Calculated properties

* wurtzite GaN (P63mc), B on Ga's site next to Li on Ga's site, charge -1, C1 symmetry, local vibrational mode: the 5th highest of 9, in a phonon gap: DFT (r2SCAN) KE(defect B)/KE(mode) 0.22, fraction of the mode's kinetic energy on one N atom 1.67 Å from the defect B atom 0.17, fraction of the mode's kinetic energy on one N atom 1.65 Å from the defect B atom 0.16, fraction of the mode's kinetic energy on one N atom 1.60 Å from the defect B atom 0.14, fraction of the mode's kinetic energy on one N atom 1.66 Å from the defect B atom 0.11, vibration angle of the defect's B atom with respect to the c-axis 43 °
* 4H-SiC, Sc_Si-O_i complex, 4H polytype, charge -1, Cs symmetry, local vibrational mode: the 3rd highest of 3, in a phonon gap: DFT (r2SCAN) mode KE fraction on one C (1.41 Å from defect O) 0.28, modal KE fraction (nearby Si, higher value of 2) 0.14, fraction of the mode's kinetic energy on a nearby Si atom (smaller contribution of 2 such atoms) 0.13, KE(defect O)/KE(mode) 0.13, mode KE fraction on one Si (1.61 Å from defect O) 0.05, mode KE fraction on one Sc (1.99 Å from defect O) 0.04